DFT results

Al3PAs2 (space group P3m1)
functional: rSCAN
formation energy per atom: -0.68 eV/atom

Fe₂Co₄InSi (space group R3̄m, #166), +2% biaxial strain in the (0001) plane
functional: GGA-PBE
remark: doubtful
mean density of states in a window of roughly ±0.2 eV centred on E_F: 0.389 states/eV per atom
DOS spin polarization near E_F: -3.39 %

HfTiSe₄ (space group I4₁/amd, #141)
functional: GGA-PBEsol
formation energy per atom: -0.91 eV/atom

TiTaNbN₃ (space group Imm2, #44), +0.5% uniaxial strain along [010]
functional: r²SCAN
mean density of states in a window of roughly ±0.2 eV centred on E_F: 0.386 states/eV per atom
energy difference ΔE with respect to the unstrained lattice: 0.501 meV/atom
axial stress under uniaxial loading (tensile positive): 3.074 GPa

GeSb₂S₄ (space group R3̄m, #166), +0.5% biaxial strain in the (0001) plane
functional: r2SCAN+rVV10
theoretical bandgap energy: 0.00 eV

HfVRe (space group Imma, #74)
functional: GGA-PBE
remark: doubtful: it includes the strain energy of another functional's geometry
formation energy per atom: -0.39 eV/atom

InAlAsSb (space group Pm, #6)
functional: GGA-PBE
remark: without LO-TO splitting
highest Γ-point phonon frequency: 320 cm^-1

GeSiC₂ (space group R3m, #160), on the lattice of SnSiC2
functional: HSE06@PBE
theoretical bandgap energy: 2.30 eV

Gd₄CuCoO₈ (space group Cmmm, #65)
functional: PBE+U
total magnetic moment per atom: 2.14 μ_B/atom

GeHfO₄ (space group P2₁, #4)
functional: r²SCAN
remark: doubtful: it includes the strain energy of another functional's geometry
formation energy per atom: -2.64 eV/atom

RbAlPBr (space group Cc, #9), +1.5% biaxial strain in the (100) plane, other dimensions held
functional: vdW-DF-C09
m_h* (harmonic average over directions): 1.826 m_0
energy difference ΔE with respect to the unstrained lattice: 2.157 meV/atom
average in-plane stress (tensile positive): 0.732 GPa

ilmenite cadmium metastannate (space group R3̄, #148), +4.5% biaxial strain in the (11-20) plane
functional: GGA-PBEsol
remark: doubtful
m_h* (harmonic average over directions): 2.487 m_0
energy difference ΔE with respect to the unstrained lattice: 29.84 meV/atom

HfTi₃O₈ (space group C222, #21)
functional: GGA-PBEsol
m_e*: 0.66 m_0

Hf3ZrC3As (space group Pmmm)
functional: GGA-PBE
mean atomic volume: 14.5 A^3/atom

PdHgPb₄ (space group I422, #97), -2% uniaxial strain along [001]
functional: GGA-PBE
mean atomic volume: 27.0 A^3/atom

germanium (Ge) (space group R3̄, #148), at 8 GPa
functional: GGA-PBEsol
mean density of states in a window of roughly ±0.2 eV centred on E_F: 0.122 states/eV per atom
enthalpy difference with respect to the cubic diamond structure: 0.960 meV/atom